Computed values

r2SCAN+rVV10 run on Mo₄S₃Te₅ (Cm), -2.4% uniaxial strain along [010] finished: volume per atom = 22.8 A^3/atom
r2SCAN run on SnIn₃ (C2/m) (remark: without LO-TO splitting) finished: maximum zone-center phonon frequency (no LO-TO splitting) = 103 cm⁻¹
rigid-ion Morse (force field) run on TiSiO4 (Pmma) finished: volume per atom = 20.0 A^3/atom
PBEsol run on M'-yttrium tantalate (P2/c), -2.4% biaxial strain in the (001) plane finished: CBM effective mass = 1.79 m_0